Calculated properties

Compound & System & Theory & Highest spin population (Hirshfeld) on one monatomic O ligand of the P center & Hirshfeld spin population of the OH ligand \\
\hline
gaseous PO2(OH)⁺ & doublet, cation of: hydroxodioxophosphorus & ωB97X-D3(BJ) & 0.83 & 0.02 \\